compound; symmetry; theory; remark; result
Cu₂Pt₅Zr; I4/mmm; HSE06; without LO-TO splitting; highest optical phonon frequency at Γ 214 cm-1
Cr₂CuIO₆; R3; PBEsol; -; largest single-site spin moment (m_max) 2.426 μB